First-principles data

| compound | system | theory | remark | adsorption energy (negative if bound) [eV] |
|---|---|---|---|---|
| EtSH adsorbed on bare α-quartz SiO2(0001), closed by siloxane bridges | coverage 0.70 per nm², intact | HSE06-D3//r²SCAN+rVV10 | not checked against measurements | -0.37 |